Simulation summary

fersmite (calcium metaniobate) / r2SCAN+rVV10 / rigidity modulus 59 GPa / elastic modulus 150 GPa
CaAuO2 (space group C2/m) / HSE06 / theoretical Eg 2.22 eV
TiFeSi (space group Pnma) / r2SCAN / theoretical Eg 0.00 eV
Zr2N (space group P-3m1), neutral N vacancy defect (Vac(N)) / r2SCAN / net moment change per monovacancy (ΔM_vac) -5.15 Bohr magnetons
MgB (space group R-3m) / RPA on RPBE's orbitals, for r2SCAN's lowest face / surface formation energy calculated within the random-phase approximation (RPA) 0.98 J/m^2
Fe4Ge(1 2 1) (space group I4/m) / RPBE / DFT-RPBE adsorption energy E_ads of H -0.56 eV / DFT-RPBE adsorption energy E_ads of N -0.81 eV / DFT-RPBE ΔΔE_ads(H − N) 0.253 eV
WCd8Ge7P16 (space group I-4) / r2SCANh / calculated density 4.83 g/cc / decomposition energy (negative if stable) 64 meV atom⁻¹
MgPdZn2 (space group Fm-3m) / r2SCAN+rVV10 / V/N 14.7 Å³/atom